Computed values

Within r²SCAN+rVV10, NaZn4Ga in P-6m2 is found to have an E_form of 0.0 eV atom⁻¹.

UB4O8 in C2/c was studied in HSE06, where its E_form equals -2.8 eV atom⁻¹.

Within r²SCAN, the Y2AuAlO5(21-30) surface in P-6m2 is found to have an E_surf of 0.9 J m-2.

Within r²SCAN, YPtNbO6 in Pna21 is found to have a modulus of rigidity (G) of 82 GPa and a modulus of elasticity of 214 GPa.

CaLu2O4 in Pnma (site: Lu) was studied in r²SCAN+U, at the ground state's structure, where its predicted Ce³⁺ 5d level position below the host CBM equals 0.53 eV.

Within r²SCAN+rVV10, CsAlTe2 in C2/c is found to have an E_form of -1.0 eV atom⁻¹.

Within PBEsol, LuZrN2 in Pmma is found to have a magnetization M of 0.0 Bohr magnetons per atom.

Within a search for surface states (r²SCAN), ZnInAl4As5Te in Pmc21 is found to have a surface band gap (semilocal DFT) of 1.88 eV.

TlBa2TaO6 in Fm-3m was studied in r²SCAN, where its magnetization M equals 0.0 Bohr magnetons per atom.

K2B3N4H in P21/c was studied in r²SCAN, where its E_form equals -1.0 eV atom⁻¹.

Pb2MgSe3 in Pnma was studied in HSE06, where its computed minimum vertical gap between the valence and conduction bands equals 2.18 eV and its computed electronic band gap Eg with SOC included equals 1.74 eV.

Within r²SCAN, the Ni2SnSb(011) surface in Pmma (remark: on (011), nearest to Ni) is found to have a DFT-r2SCAN reaction barrier for H2 dissociation starting from the free molecule and clean surface of 0.19 eV.

Lu2Sc6N7 in Fm-3m was studied in r²SCAN, where its modulus of rigidity (G) equals 144 GPa and its modulus of elasticity equals 341 GPa.

Within r²SCAN, Mn2Fe3Ga3 in Pmmm is found to have a ρ_calc of 7.80 g/cm³, an energy relative to competing phases of 48 meV/atom, an E_coh of 3.75 eV atom⁻¹ and a total density of states (TDOS) at EF of 0.52 per eV per atom.

Zn16PbSn7Si8P32 in I-4 was studied in r²SCANh, where its magnetization M equals 0.0 Bohr magnetons per atom.

SrHfTeO6 in P312 was studied in r²SCAN, where its ρ_calc equals 6.12 g/cm³, its energy relative to competing phases equals 14 meV/atom and its E_coh equals 5.61 eV atom⁻¹.